When the reaction MoF6 → MoF4* + F* + F* at a full inhibitor layer of acetic acid (bound by AcOH → C2H3O* + O* + ½ H2; 3.9 per nm²), less one molecule per cell, on bare Mo(110) (1.54 nm² cell) is calculated with optB88-vdW//r²SCAN+rVV10 (remark: not checked against measurements; other bonds change too), the E(adsorbed products) − E(separated reactants) is -1.91 eV.
When the reaction [C4H9S]* + MoF6 → F* + [C4H9S]MoF5* at a full inhibitor layer of butanethiol (bound by BuSH → C4H9S* + ½ H2; 6.1 per nm²) on bare W(110) (1.48 nm² cell) is calculated with r²SCAN+rVV10 (remark: not checked against measurements), the E(adsorbed products) − E(separated reactants) is -0.94 eV and the reaction energy from the separated reactants to the separated products is 1.80 eV.
When the reaction [CH3S]* + HfCl4 → Cl* + [CH3S]HfCl3 at a full inhibitor layer of methanethiol (bound by MeSH + OH* → CH3S* + H2O; 3.3 per nm²) on a-HfO2 (6.7 OH/nm²) (simulation cell cross-section 1.19 nm²) is calculated with r²SCAN+rVV10 (remark: not checked against measurements; in the adsorbed product the ligand only bridges to the surface; one patch of a glass that a learned potential made), the E(adsorbed products) − E(separated reactants) is -1.21 eV.
We ran optB88-vdW//r²SCAN+rVV10 on the reaction MoCl5 → MoCl4* + Cl* at a full inhibitor layer of butylphosphonic acid (bound by BuPO3H2 → PC4H10O3* + H*; 2.8 per nm²) on native oxide of Co metal (wurtzite CoO(0001) model, 5.7 bridging OH groups per nm²) (simulation cell cross-section 1.40 nm²) (remark: not checked against measurements; a product has no bond to the surface, and might desorb; other bonds change too; this method nearly closes the oxide's gap) and found that its E(adsorbed products) − E(separated reactants) is -2.15 eV.
We ran rev-vdW-DF2//r²SCAN+rVV10 on the reaction MoO2Cl2 → MoOCl2* + O* at a full inhibitor layer of butanethiol (bound by BuSH → C4H9S* + ½ H2; 6.5 per nm²) on NiAl(110) (clean surface) (simulation cell cross-section 0.92 nm²) (remark: not checked against measurements; includes a rearrangement of the surface; the inhibitors move aside, over an unknown barrier) and found that its E(adsorbed products) − E(separated reactants) is 0.07 eV.
We ran optB88-vdW//r²SCAN+rVV10 on the reaction [C2H5S]* + Ru(EtCp)2 → EtCp* + [C2H5S]Ru(EtCp) (Ru(EtCp)2 = bis(ethylcyclopentadienyl)ruthenium) at a full inhibitor layer of diethyl sulfide (bound by Et2S → C2H5S* + C2H5*; 2.2 per nm²), less one molecule per cell, on TiN(100) (clean surface) (simulation cell cross-section 1.78 nm²) (remark: not checked against measurements) and found that its reaction energy from the separated reactants to the separated products is 2.31 eV.
We ran rev-vdW-DF2//r²SCAN+rVV10 on the reaction C8H10N* + H2O → PhNMe2 + OH* at a full inhibitor layer of N,N-dimethylaniline (bound by PhNMe2 → C8H10N* + ½ H2; 1.9 per nm²) on clean Ru(0001) (simulation cell cross-section 1.57 nm²) (remark: r2SCAN+rVV10 missed its lab check on layers' densities and losses) and found that its E(adsorbed products) − E(separated reactants) is -0.48 eV, its reaction energy from the separated reactants to the separated products is 1.25 eV and its byproduct desorption energy, E_des is 1.72 eV.
We ran HSE06-D3(BJ)//r²SCAN+rVV10 on the reaction O-H* + MoO2Cl2 → O-MoO2Cl* + HCl at a full inhibitor layer of 3-hexyne (bound by hexyne + H* → C6H11*; 2.7 per nm²), less one molecule per cell, on amorphous WO3 with 4.1 OH/nm² (model of the native oxide on W) (simulation cell cross-section 1.46 nm²) (remark: not checked against measurements; one patch of a glass that a learned potential made) and found that its E(adsorbed products) − E(separated reactants) is -0.35 eV and its reaction energy from the separated reactants to the separated products is -0.02 eV.
We ran optB88-vdW//r²SCAN+rVV10 on the reaction MoF5* + H2 → MoHF4* + HF on Cu2O(100) surface with 5.6 bridging OH per nm² (a model of copper's native oxide), on which O-H* + MoF6 has given O-MoF5* + HF, carrying that product (simulation cell cross-section 1.43 nm²) (remark: not checked against measurements; other bonds change too; the precursor's own reaction is doubtful) and found that its reaction energy from the separated reactants to the separated products is 1.84 eV and its byproduct desorption energy, E_des is 0.77 eV.
When the reaction Ru(tmm)(CO)3 → Ru(tmm)(CO)2* + CO (Ru(tmm)(CO)3 = tricarbonyl(trimethylenemethane)ruthenium) at a full inhibitor layer of (dimethylamino)trimethylsilane (bound by SiMe3(NMe2) + H* → SiC3H9* + C2H7N; 3.4 per nm²), less one molecule per cell, on OH/H-terminated Si(100)-(2×1) (one of each per dimer, all OH on the same side of the dimer row) (simulation cell cross-section 1.18 nm²) is calculated with rev-vdW-DF2//r²SCAN+rVV10 (remark: not checked against measurements), the E(adsorbed products) − E(separated reactants) is 1.24 eV and the reaction energy from the separated reactants to the separated products is 1.25 eV.
We ran rev-vdW-DF2//r²SCAN+rVV10 on the reaction Hf(NEtMe)4 → Hf(NEtMe)3* + NEtMe* (Hf(NEtMe)4 = tetrakis(ethylmethylamido)hafnium) on bare cubic TaN(100), distorted (1.54 nm² cell) (remark: not checked against measurements; a structure isn't fully relaxed; its electronic state is in doubt; the ideal slab's distortion is peculiar to this cell) and found that its E(adsorbed products) − E(separated reactants) is -3.33 eV.
We ran r²SCAN+rVV10 on the reaction Ru(dmbd)(CO)3 → C9H9O3Ru* + H* (by C-H scission; Ru(dmbd)(CO)3 = tricarbonyl(2,3-dimethylbutadiene)ruthenium) on TiC(100) (clean surface) (simulation cell cross-section 1.21 nm²) (remark: not checked against measurements) and found that its annealed-surface reaction energy, separated reactants to adsorbed products is -1.21 eV.
We ran ωB97M-V//r²SCAN+rVV10 on the reaction N-H* + Rh(acac)3 → N-Rh(acac)2* + Hacac (Rh(acac)3 = tris(acetylacetonato)rhodium) on amorphous Si3N4 with 4.3 NH2 and 4.3 NH per nm² (2.33 nm² cell) (remark: not checked against measurements; its edge-sharing tetrahedra may be unusually reactive; one patch of a glass that a learned potential made; the slab has a lower form) and found that its E(adsorbed products) − E(separated reactants) is -0.31 eV, its reaction energy from the separated reactants to the separated products is 1.15 eV and its byproduct desorption energy, E_des is 1.46 eV.
We ran optB88-vdW//r²SCAN+rVV10 on the reaction Ge-H* + RuO4 → Ge-(RuO4·H)* on Ge(100)-(2×1):H with one H per dimer atom (simulation cell cross-section 1.28 nm²) (remark: not checked against measurements) and found that its annealed-surface reaction energy, separated reactants to adsorbed products is -2.47 eV.
When the reaction C12H28NSi* + H2 → SiMe2(nOct)(NMe2) + H* at a full inhibitor layer of (dimethylamino)dimethyl(octyl)silane (bound by SiMe2(nOct)(NMe2) → SiC12H28N* + ½ H2; 1.3 per nm²) on bare Cu(111) (1.48 nm² cell) is calculated with optB88-vdW//r²SCAN+rVV10 (remark: r2SCAN+rVV10 missed its lab check on layers' densities and losses), the E(adsorbed products) − E(separated reactants) is -0.90 eV, the reaction energy from the separated reactants to the separated products is 0.89 eV and the byproduct desorption energy, E_des is 1.79 eV.
We ran optB88-vdW//r²SCAN+rVV10 on the reaction O-[C6H12BO2]* + MoCl5 → O-MoCl4* + [C6H12BO2]Cl at a full inhibitor layer of pinacolborane (bound by HBpin + H* → BC6H12O2* + H2; 2.7 per nm²), less one molecule per cell, on a-Al2O3 (7.2 OH/nm²) (simulation cell cross-section 1.11 nm²) (remark: not checked against measurements; one patch of a glass that a learned potential made; the slab has a lower form) and found that its E(adsorbed products) − E(separated reactants) is -0.76 eV and its reaction energy from the separated reactants to the separated products is -0.01 eV.